DFT results

| Crystal | Symmetry | Theory | Result |
|---|---|---|---|
| Zr2Ni2Zn | P4/mbm | r2SCAN meta-GGA | per-atom electron population of the occupied Zr(4d) states 3.3; normalized first moment of the occupied Zr 4d projected density of states about EF -2.30 eV; per-atom electron population of the occupied Ni(3d) states 8.8; normalized first moment of the occupied Ni 3d projected density of states about EF -2.35 eV; per-atom electron population of the occupied Zn(3d) states 9.9; normalized first moment of the occupied Zn 3d projected density of states about EF -7.05 eV |
| Ni7PtSi8 | P-1 | r2SCAN meta-GGA | per-atom electron population of the occupied Ni(3d) states 8.9; normalized first moment of the occupied Ni 3d projected density of states about EF -3.03 eV; per-atom electron population of the occupied Pt(5d) states 8.9; normalized first moment of the occupied Pt 5d projected density of states about EF -5.32 eV; per-atom electron population of the occupied Si(3p) states 2.9; normalized first moment of the occupied Si 3p projected density of states about EF -4.81 eV |
| SrPb2Br6·5H2O | #15 | r2SCAN meta-GGA | per-atom electron population of the occupied H(1s) states 0.4; barycentre of the filled part of the H 1s band referenced to the valence band edge Ev -7.13 eV; per-atom electron population of the occupied Br(4p) states 5.5; barycentre of the filled part of the Br 4p band referenced to the valence band edge Ev -1.04 eV |
| MgIr3B2 | #191 | r2SCAN meta-GGA | per-atom electron population of the occupied Ir(5d) states 7.9; normalized first moment of the occupied Ir 5d projected density of states about EF -3.67 eV; per-atom electron population of the occupied B(2p) states 2.6; normalized first moment of the occupied B 2p projected density of states about EF -5.39 eV |
| CaYAuSn | #216 | r2SCAN meta-GGA | per-atom electron population of the occupied Sn(5p) states 3.6; normalized first moment of the occupied Sn 5p projected density of states about EF -2.28 eV |
| Rb2Li2P2S6 | #12 | r²SCAN+rVV10 | per-atom electron population of the occupied Rb(4p) states 6.0; barycentre of the filled part of the Rb 4p band referenced to the valence band edge Ev -10.10 eV; per-atom electron population of the occupied P(3p) states 2.9; per-atom electron population of the occupied S(3p) states 4.8; barycentre of the filled part of the S 3p band referenced to the valence band edge Ev -2.03 eV |
| PuTcB4 | #55 | r2SCAN meta-GGA | per-atom electron population of the occupied B(2p) states 2.3; normalized first moment of the occupied B 2p projected density of states about EF -4.37 eV |
| NiCo3F8 | #1 | r²SCAN+U | per-atom electron population of the occupied Ni(3d) states 8.1; barycentre of the filled part of the Ni 3d band referenced to the valence band edge Ev -2.86 eV; per-atom electron population of the occupied Co(3d) states 7.1; barycentre of the filled part of the Co 3d band referenced to the valence band edge Ev -2.31 eV; per-atom electron population of the occupied F(2p) states 5.7; barycentre of the filled part of the F 2p band referenced to the valence band edge Ev -4.14 eV |
| Mg3FeAl12Si4O24(BO3)4 | #6 | r²SCAN+U | per-atom electron population of the occupied B(2p) states 1.1; barycentre of the filled part of the B 2p band referenced to the valence band edge Ev -7.01 eV; per-atom electron population of the occupied O(2p) states 5.2; barycentre of the filled part of the O 2p band referenced to the valence band edge Ev -4.89 eV |
| Na6CoS4 | #186 | r2SCAN meta-GGA | per-atom electron population of the occupied Co(3d) states 7.5; barycentre of the filled part of the Co 3d band referenced to the valence band edge Ev -2.21 eV; per-atom electron population of the occupied S(3p) states 5.3; barycentre of the filled part of the S 3p band referenced to the valence band edge Ev -2.12 eV |
| Y4Cu3Zn | Pmmm | r2SCAN meta-GGA | per-atom electron population of the occupied Y(4d) states 2.3; normalized first moment of the occupied Y 4d projected density of states about EF -1.94 eV; per-atom electron population of the occupied Cu(3d) states 9.7; normalized first moment of the occupied Cu 3d projected density of states about EF -3.14 eV; per-atom electron population of the occupied Zn(3d) states 9.9; normalized first moment of the occupied Zn 3d projected density of states about EF -7.31 eV |
| La4RhSb | #15 | r2SCAN meta-GGA | per-atom electron population of the occupied La(5d) states 2.2; normalized first moment of the occupied La 5d projected density of states about EF -1.66 eV; per-atom electron population of the occupied La(4f) states 0.2; normalized first moment of the occupied La 4f projected density of states about EF -1.61 eV; per-atom electron population of the occupied Rh(4d) states 8.2; normalized first moment of the occupied Rh 4d projected density of states about EF -2.74 eV |